Calculated properties

According to rev-vdW-DF2, surface-bound Al(N(CH₃)₂)F₂ on CoAl (110), Al/Co-terminated has a longest Al–F bond in the adsorbed species of 1.82 Å.